Relaxed structures from a DFT study of these cases:
- an N vacancy with added H near the interface of SiO2 on the polar faces of Al0.25Ga0.75N
- an N vacancy near the interface of SiO2 on the polar faces of Al0.25Ga0.75N

They can include metastable forms and reference structures, such as a clean host or a free molecule. Learned potentials proposed many of the starting structures, and made any amorphous part.

A periodic cell (Al20Ga59H7N74O73Si33, charge -2), relaxed in HSE06:
266
Lattice="11.4786 0 0 -0.4415 11.4701 0 0.8757 -0.6175 24.9292" pbc="T T T"
N 2.3 8.862 0.415
N 8.486 7.209 0.499
N 9.396 4.185 0.647
N 4.62 11.08 0.56
N 6.235 4.917 0.706
N 3.292 5.739 0.687
N 0.155 6.468 0.673
N 5.421 7.953 0.661
N 1.875 0.433 0.834
N 7.215 1.931 0.83
N 1.029 3.416 0.816
N 10.756 9.585 0.812
N 7.78 10.346 0.82
N 10.371 1.159 0.896
N 4.124 2.717 0.911
Ga 8.02 5.427 1.24
Ga 1.917 7.053 1.246
Ga 10.293 7.736 1.223
Ga 4.09 9.318 1.199
Ga 6.787 0.113 1.327
Ga 3.74 0.871 1.29
Ga 11.149 4.721 1.314
Ga 7.207 8.539 1.302
Al 1.052 10.085 1.265
Al 0.592 1.679 1.434
Ga 9.005 2.42 1.371
Ga 2.782 3.997 1.402
Al 5.014 6.195 1.356
Al 9.488 10.879 1.405
Ga 5.896 3.196 1.468
N 3.718 0.883 3.244
N 11.161 4.72 3.246
N 8.019 5.473 3.21
N 4.994 6.246 3.247
N 1.966 7.039 3.22
N 10.265 7.743 3.183
N 7.142 8.507 3.229
N 4.097 9.251 3.18
N 1.099 10.006 3.168
N 6.763 0.12 3.26
N 0.625 1.674 3.286
N 8.966 2.439 3.299
N 2.799 4.027 3.323
N 9.44 10.82 3.264
N 5.891 3.24 3.367
Ga 10.775 9.525 3.835
Ga 1.948 0.355 3.861
Ga 10.314 1.155 3.885
Ga 7.197 1.915 3.927
Ga 4.109 2.682 3.93
Ga 1.025 3.47 3.925
Ga 9.384 4.24 3.899
Al 6.302 5.003 3.907
Al 3.251 5.773 3.896
Ga 0.159 6.506 3.858
Ga 8.499 7.245 3.871
Al 5.404 8.015 3.856
Al 2.38 8.783 3.866
Ga 7.651 10.3 3.873
Ga 4.56 11.047 3.892
N 1.932 0.364 5.789
N 10.3 1.147 5.799
N 7.174 1.891 5.836
N 4.092 2.675 5.849
N 0.984 3.484 5.84
N 9.431 4.254 5.828
N 6.298 5.003 5.789
N 3.215 5.778 5.786
N 0.179 6.48 5.812
N 8.501 7.266 5.805
N 5.385 8.056 5.755
N 2.402 8.764 5.776
N 10.758 9.531 5.764
N 7.61 10.325 5.8
N 4.585 11.037 5.827
Al 6.758 0.125 6.403
Ga 0.6 1.656 6.423
Ga 8.964 2.434 6.413
Al 11.171 4.729 6.439
Al 1.921 7.011 6.415
Ga 10.284 7.757 6.423
Ga 1.045 10.048 6.423
Ga 9.41 10.815 6.384
Ga 3.703 0.865 6.491
Ga 5.862 3.214 6.487
Ga 2.772 3.981 6.471
Ga 8.053 5.485 6.495
Ga 4.983 6.276 6.506
Ga 7.149 8.53 6.463
Al 4.133 9.304 6.467
N 6.807 0.167 8.233
N 0.616 1.621 8.333
N 8.972 2.441 8.311
N 11.162 4.709 8.313
N 1.916 6.994 8.302
N 9.409 10.803 8.296
N 3.672 0.904 8.41
N 5.824 3.254 8.421
N 2.791 3.944 8.394
N 7.997 5.46 8.432
N 10.239 7.765 8.351
N 7.098 8.493 8.409
N 4.165 9.299 8.372
N 1.031 10.089 8.361
N 5.019 6.272 8.482
Ga 10.284 1.136 8.908
Ga 0.115 6.499 8.939
Ga 2.382 8.793 8.922
Ga 7.617 10.317 8.907
Al 1.933 0.401 8.975
Ga 7.2 1.94 8.957
Al 4.079 2.67 9.035
Ga 1.008 3.412 9.015
Ga 9.392 4.202 9.001
Ga 10.704 9.547 8.967
Al 6.279 4.975 9.134
Ga 3.236 5.714 9.074
Ga 8.471 7.251 9.07
Al 5.373 8.044 9.145
Ga 4.651 11.159 9.178
N 1.747 0.366 10.793
N 10.197 1.149 10.801
N 4.044 2.76 10.843
N 7.615 10.287 10.807
N 7.228 1.941 10.876
N 0.935 3.323 10.949
N 9.39 4.137 10.913
N 11.585 6.506 10.859
N 2.239 8.718 10.861
N 10.648 9.548 10.944
N 8.472 7.239 11.002
N 6.297 4.971 11.088
N 3.145 5.78 11.056
N 5.283 8.037 11.11
Ga 6.565 0.094 11.233
Ga 0.966 10.093 11.202
Al 1.798 6.991 11.322
Ga 9.316 10.863 11.421
Al 0.468 1.526 11.453
Al 8.943 2.387 11.499
Ga 5.792 3.091 11.511
Ga 11.161 4.681 11.501
Ga 2.718 3.885 11.646
Ga 7.143 8.557 11.592
Ga 8.127 5.425 11.675
Ga 10.242 7.754 11.689
Ga 4.946 6.198 11.832
Al 3.798 9.028 11.913
H 3.975 10.583 12.112
Ga 3.445 1.106 12.36
O 6.742 -0.148 13.036
O 11.613 0.936 13.07
O 5.445 2.337 13.145
O 9.263 2.212 13.203
H 2.641 3.897 13.184
O 11.373 5.162 13.242
H 10.47 7.881 13.206
O 7.485 8.927 13.349
O 8.698 5.317 13.407
O 2.868 8.547 13.376
O 8.931 11.114 13.617
O 4.962 6.213 13.7
Si 7.353 10.443 13.849
Si 10.221 1.109 13.861
Si 10.094 5.243 14.199
Si 5.348 2.413 14.718
Si 3.127 8.97 14.921
O 4.137 10.234 14.918
O 6.456 3.535 15.097
O 3.831 2.775 15.157
O 10.235 4.002 15.239
Si 4.363 6.276 15.191
O 10.148 6.525 15.237
O 3.069 5.272 15.294
O 10.649 1.452 15.392
O 6.802 10.476 15.385
O 5.679 1.083 15.566
O 1.243 3.22 15.649
O 3.822 7.728 15.641
Si 2.76 3.77 15.808
O 1.808 9.32 15.817
Si 5.296 10.966 15.775
Si 11.156 2.906 15.946
O 7.956 5.422 16.17
Si 7.308 3.934 16.372
Si 9.073 6.588 16.418
O 5.395 6.047 16.454
O 8.62 8.153 16.61
O 10.875 9.584 16.69
O 8.364 2.806 16.83
Si 0.931 9.305 17.167
O 4.962 10.591 17.318
O 3.063 3.789 17.386
Si 9.435 9.315 17.393
O 10.834 2.928 17.556
O 6.287 3.984 17.645
O 8.55 10.651 17.662
Si 5.81 5.502 17.923
O 9.662 6.193 17.881
O 1.033 7.901 18.008
Si 9.318 2.828 18.141
O 1.413 10.497 18.188
O 7.1 6.143 18.728
Si 3.187 4.569 18.765
Si 5.413 -0.425 18.859
O 4.512 5.505 18.877
O 9.852 8.843 18.891
Si 8.502 -0.016 19.004
O 9.114 1.471 18.979
O 1.906 5.53 18.966
Si 8.648 5.675 19.035
O 4.482 0.892 19.06
O 8.884 4.067 19.11
O 6.92 0.026 19.184
Si 1.467 7.037 19.317
Si 1.669 -0.432 19.712
O 3.314 3.373 19.823
O 4.492 9.774 19.775
O 2.101 1.103 19.95
Si 3.569 1.806 20.049
O 2.746 7.771 19.976
O 11.17 10.84 20.142
Si 9.962 9.78 20.205
O 8.628 10.667 20.31
O 9.099 6.363 20.419
O 11.74 6.849 20.406
Si 3.324 9.103 20.682
O 2.121 10.179 20.744
Si 10.335 7.09 21.152
O 10.152 8.683 21.352
O 4.347 1.857 21.458
O 5.807 -0.252 22.082
O 3.669 8.691 22.223
Si 5.257 1.162 22.568
O 10.214 6.498 22.688
O 6.176 8.648 23.134
O 5.361 4.218 23.196
O 1.589 7.329 23.215
O 6.441 1.965 23.328
O 8.788 4.108 23.335
O 11.507 4.269 23.256
O 2.769 4.738 23.311
O 10.212 1.935 23.35
O 7.436 6.282 23.387
O 1.557 0.892 23.468
O 4.707 6.63 23.513
Si 2.717 8.406 23.527
O 8.745 8.36 23.544
Ga 6.027 10.379 23.522
O 8.208 -0.541 23.554
O 2.018 9.886 23.633
O 10.337 10.376 23.602
O 4.134 0.668 23.705
Ga 7.026 3.74 23.696
Ga 1.196 5.592 23.657
Si 8.981 6.784 23.704
Si 10.216 3.479 23.765
Si 4.217 5.103 23.821
Si 6.175 7.253 23.82
Ga 11.292 0.616 23.855
Si 2.723 -0.038 24.012
Si 8.869 9.883 23.989
H 8.052 1.279 24.737
H 1.932 2.782 24.722
H 11.583 9.058 24.723
H 5.086 2.137 24.829

A periodic cell (Al20Ga59H6N75O73Si33), relaxed in r2SCAN:
266
Lattice="11.4786 0 0 -0.4415 11.4701 0 0.8757 -0.6175 24.9292" pbc="T T T"
N 2.276 8.809 0.427
N 8.473 7.149 0.484
N 4.597 11.028 0.573
N 9.377 4.125 0.669
N 6.222 4.861 0.731
N 3.273 5.684 0.701
N 0.135 6.415 0.683
N 5.402 7.895 0.669
N 1.852 0.384 0.848
N 1.008 3.362 0.833
N 10.73 9.532 0.826
N 7.757 10.289 0.824
N 10.348 1.105 0.918
N 7.2 1.87 0.854
N 4.109 2.665 0.943
Ga 8.008 5.375 1.244
Ga 1.896 6.997 1.245
Ga 10.27 7.681 1.22
Ga 4.07 9.262 1.198
Ga 6.767 0.051 1.336
Ga 3.717 0.816 1.295
Ga 11.129 4.667 1.321
Ga 7.195 8.482 1.294
Al 1.026 10.034 1.263
Al 0.567 1.625 1.446
Ga 8.986 2.361 1.394
Ga 2.76 3.942 1.411
Al 4.997 6.137 1.361
Al 9.459 10.824 1.417
Ga 5.887 3.136 1.486
N 8.005 5.413 3.232
N 1.943 6.974 3.233
N 10.245 7.688 3.197
N 7.13 8.45 3.239
N 4.076 9.187 3.201
N 1.07 9.949 3.18
N 6.743 0.054 3.285
N 3.696 0.82 3.27
N 0.596 1.611 3.309
N 8.942 2.371 3.336
N 2.779 3.961 3.344
N 11.139 4.654 3.268
N 4.979 6.178 3.262
N 9.413 10.763 3.291
N 5.882 3.17 3.397
Al 5.396 7.948 3.844
Ga 10.748 9.469 3.846
Ga 1.918 0.293 3.859
Ga 10.291 1.091 3.917
Ga 4.096 2.621 3.932
Ga 1.004 3.403 3.933
Ga 9.362 4.173 3.914
Al 6.29 4.936 3.914
Al 3.233 5.711 3.891
Ga 0.133 6.445 3.855
Ga 8.483 7.187 3.876
Al 2.348 8.721 3.856
Ga 7.629 10.239 3.898
Ga 4.542 10.983 3.897
Ga 7.179 1.839 3.957
N 1.901 0.301 5.806
N 6.293 4.926 5.812
N 3.199 5.713 5.794
N 0.148 6.409 5.829
N 8.483 7.209 5.827
N 5.383 7.98 5.752
N 2.359 8.691 5.78
N 10.731 9.478 5.796
N 10.277 1.08 5.852
N 7.156 1.799 5.893
N 4.089 2.613 5.872
N 0.967 3.409 5.865
N 9.407 4.172 5.862
N 7.581 10.273 5.852
N 4.559 10.962 5.866
Ga 0.577 1.588 6.449
Al 11.148 4.655 6.439
Al 1.889 6.934 6.4
Ga 10.263 7.7 6.43
Al 4.098 9.197 6.408
Ga 1.018 9.988 6.427
Ga 9.381 10.749 6.433
Al 6.727 0.049 6.465
Ga 3.664 0.808 6.451
Ga 8.938 2.36 6.462
Ga 5.87 3.14 6.504
Ga 2.756 3.916 6.451
Ga 8.048 5.427 6.503
Ga 4.976 6.203 6.486
Ga 7.139 8.473 6.483
N 11.144 4.62 8.322
N 1.886 6.899 8.302
N 4.121 9.147 8.311
N 6.697 0.065 8.362
N 3.638 0.843 8.408
N 0.611 1.543 8.391
N 8.926 2.342 8.387
N 2.792 3.865 8.392
N 10.229 7.721 8.374
N 7.089 8.451 8.447
N 1.019 10.043 8.398
N 9.368 10.742 8.369
N 5.846 3.172 8.47
N 8.006 5.41 8.456
N 5.023 6.195 8.48
Ga 0.071 6.418 8.921
Ga 2.329 8.693 8.89
Ga 4.505 10.956 8.918
Al 1.918 0.329 8.992
Ga 10.274 1.069 8.962
Al 4.095 2.619 8.967
Ga 1.003 3.356 9.018
Ga 9.378 4.128 9.018
Ga 3.24 5.636 9.03
Ga 10.698 9.494 9.008
Ga 7.579 10.265 9.035
Ga 7.174 1.821 9.086
Al 6.297 4.919 9.116
Ga 8.467 7.21 9.092
Al 5.382 7.957 9.123
N 4.087 2.639 10.813
N 11.567 6.443 10.841
N 2.253 8.606 10.841
O 4.235 10.739 10.78
N 1.936 0.334 10.926
N 10.288 1.098 10.87
N 9.411 4.091 10.936
N 7.583 10.314 10.935
N 7.265 1.881 11.043
N 0.982 3.283 10.963
N 3.169 5.674 11.028
N 8.48 7.229 11.036
N 10.72 9.536 10.996
N 6.304 4.935 11.076
N 5.297 8.029 11.103
Al 1.804 6.874 11.198
Ga 1.05 10.003 11.353
Ga 3.744 0.855 11.515
Al 0.543 1.517 11.521
Ga 5.84 3.098 11.495
Ga 11.178 4.638 11.519
Ga 9.354 10.815 11.484
Al 9.026 2.359 11.56
Al 3.861 9.202 11.626
Ga 2.743 3.824 11.657
Ga 8.148 5.401 11.681
Ga 10.271 7.712 11.712
Ga 7.16 8.555 11.655
Ga 4.951 6.192 11.795
Ga 6.862 0.257 12.139
N 5.056 0.78 12.866
O 2.933 9.557 13.143
O 11.78 1.037 13.171
O 5.454 2.197 13.212
H 2.803 3.71 13.178
O 11.414 5.142 13.25
H 10.512 7.852 13.218
O 9.321 2.13 13.26
O 8.726 5.297 13.398
O 7.461 8.978 13.427
O 5.019 6.093 13.628
O 9.187 11.043 13.673
Si 10.363 1.104 13.94
Si 7.539 10.529 13.874
Si 10.123 5.261 14.201
Si 3.15 9.299 14.756
Si 5.323 2.415 14.859
O 3.465 7.744 14.935
O 6.419 3.602 14.975
Si 4.262 6.352 15.031
O 4.445 10.185 15.075
O 3.789 2.74 15.177
O 10.213 4.02 15.235
O 3.07 5.251 15.231
O 10.173 6.572 15.197
O 7.008 10.697 15.403
O 10.687 1.476 15.483
O 5.76 1.154 15.728
O 1.224 3.266 15.7
Si 2.745 3.793 15.842
O 1.913 9.594 15.784
Si 5.5 11.03 15.928
Si 11.135 2.966 16.01
O 7.886 5.612 16.027
Si 7.259 4.118 16.257
O 5.214 6.444 16.38
Si 9.07 6.717 16.354
O 8.714 8.308 16.555
O 10.958 9.748 16.697
O 8.271 2.988 16.811
Si 1.024 9.445 17.148
O 3.091 3.852 17.398
O 6.133 4.245 17.422
Si 9.515 9.449 17.402
O 5.205 10.625 17.448
O 10.751 3.069 17.593
O 8.593 10.76 17.713
Si 5.718 5.766 17.792
O 9.606 6.263 17.817
O 1.106 7.981 17.903
Si 9.215 2.979 18.143
O 1.536 10.569 18.226
O 7.04 6.346 18.588
Si 3.213 4.666 18.77
O 4.474 5.694 18.808
O 9.932 8.942 18.89
Si 5.511 -0.393 18.995
O 9.05 1.615 18.971
O 1.904 5.597 18.952
Si 8.559 5.83 18.982
Si 8.56 0.086 19.077
O 4.552 0.919 19.113
O 8.733 4.214 19.095
Si 1.446 7.118 19.262
O 6.994 0.077 19.38
Si 1.775 -0.331 19.744
O 3.459 3.475 19.82
O 4.558 9.761 19.817
O 2.154 1.23 19.926
O 2.669 7.887 19.982
Si 3.64 1.89 20.067
Si 10.057 9.857 20.231
O 11.287 10.891 20.177
O 11.671 6.901 20.293
O 9.007 6.53 20.358
O 8.763 10.798 20.358
Si 3.348 9.155 20.721
O 2.254 10.344 20.809
Si 10.302 7.145 21.111
O 10.192 8.739 21.37
O 4.369 1.902 21.502
O 5.765 -0.282 22.09
O 3.665 8.665 22.245
Si 5.245 1.141 22.599
O 10.184 6.462 22.614
O 6.159 8.605 23.143
O 5.341 4.147 23.221
O 1.565 7.282 23.206
O 11.485 4.224 23.272
O 2.743 4.678 23.319
O 6.45 1.904 23.378
O 10.169 1.884 23.366
O 8.776 4.088 23.357
O 7.41 6.228 23.378
O 1.528 0.856 23.477
O 4.683 6.573 23.514
O 8.738 8.304 23.535
Si 2.693 8.362 23.53
Ga 6.002 10.338 23.52
O 1.984 9.839 23.648
O 10.323 10.329 23.617
O 7.744 10.881 23.551
O 4.107 0.642 23.724
Ga 7.016 3.691 23.715
Ga 1.175 5.546 23.657
Si 8.968 6.721 23.67
Si 10.196 3.43 23.78
Si 4.194 5.043 23.827
Si 6.151 7.201 23.818
Ga 11.263 0.572 23.868
Si 2.697 -0.078 24.015
Si 8.848 9.83 23.982
H 1.912 2.732 24.736
H 11.549 9.007 24.734
H 8.036 1.225 24.757
H 5.077 2.095 24.86
